Simulation summary

1. amorphous mixed oxide of indium, gallium and zinc in the atomic proportions 5:1:6, Zn atom (bonded to 4 O; 2.38 Å from the defect) at interstitial H (charge +1; as a hydroxyl; nearest metals Zn at 2.4 Å, Zn at 2.4 Å, In at 2.5 Å, Zn at 2.8 Å and In at 2.9 Å): DFT (r2SCAN) (remark: not checked against measurements; a learned potential made the glass; without the cell's charged background, about 0.2 eV higher per unit of positive charge; with the core hole its sign may differ) initial-state contribution to the Zn 1s binding energy shift from the average over Zn atoms in the defect-free film 0.13 eV, initial-state contribution to the Zn 1s binding energy shift, referenced to the same atom with no defect present -0.03 eV
2. Ti(cyclo[CCHCHCHCH])(CH3)2Cp adsorbed on Al-terminated Al3Ti(110): rev-vdW-DF2 (remark: this method missed its lab check) formation energy relative to Ti(s), CH$_{4}$(g) and H$_{2}$(g) 10.99 eV
3. gas-phase ion-pair formation e⁻ + LaH(vinyl)2 → La(vinyl)2⁺ + H⁻ + e⁻: PBE0-D3(BJ)//ωB97X-D3(BJ) (remark: not checked against measurements) thermodynamic energy threshold E$_{thr}$ at 0 K 7.06 eV
4. an isolated pair of neutral Cl and Hg atoms, lowest electronic state found, classical scattering by the repulsive part of the potential, by centre-of-mass energy: scalar-relativistic Hartree-Fock (remark: not checked against measurements) σ$_{MT}$(E = 100 eV) 4.43 Å², σ$_{MT}$(E = 300 eV) 2.73 Å², σ$_{MT}$(E = 1000 eV) 1.49 Å², σ$_{MT}$(E = 3000 eV) 0.760 Å²
5. bare Mo(110), reaction phenol → C6H5O* + H* (by C-H scission), 1.12 nm² cell, gas at 10 Pa: transition-state theory on optB88-vdW//r2SCAN+rVV10 (remark: r2SCAN+rVV10 missed its lab check on sticking probabilities; assumes that the H is carried off; with estimated vibrations) log10 of the site-normalised net rate (s⁻¹) at 150 °C, parallel reactions not considered 3.5, log10 of the site-normalised net rate (s⁻¹) at 250 °C, parallel reactions not considered 4.3, log10 of the site-normalised net rate (s⁻¹) at 350 °C, parallel reactions not considered 4.3, log10 of the site-normalised net rate (s⁻¹) at 450 °C, parallel reactions not considered 4.3
6. an extra H atom in amorphous TaN, in one cell, at the most stable site, with nearby atoms Ta 1.86, Ta 1.92, N 2.23 Å away: DFT (r2SCAN) (remark: a learned potential made the glass) lowest of the three H vibrational frequencies with host atoms fixed 846 cm^-1, rigid-host ν$_{vib}$(H) for the middle of the three modes 1285 cm^-1, H vib. freq. (highest of 3, fixed host) 1554 cm^-1
7. amorphous mixed oxide of indium, gallium and zinc in the atomic proportions 2:1:1, O atom (neighbours Ga at 1.88 Å (which has 4 O), Zn at 1.94 Å (4 O), Zn at 2.14 Å (4 O), Zn at 2.20 Å (4 O)), sample 4, generated by quenching, no defect introduced, smeared by 1 eV, energy axis anchored to the peak position measured for ZnO: LAK with a full core hole on r2SCAN geometries (remark: not checked against measurements; a learned potential made the glass) oxygen K-edge photoabsorption cross section at peak 1 of 2 1.06 Mb, O K-edge absorption cross section at the 2nd of 2 peaks 0.38 Mb
8. gas-phase dissociative electron attachment e⁻ + NHEt → CH2=NH + CH3⁻, parent molecule: ethylaminyl radical: B2GP-PLYP-D3(BJ)//ωB97X-D3(BJ) (remark: not checked against measurements) thermodynamic energy threshold E$_{thr}$ at 0 K 0.88 eV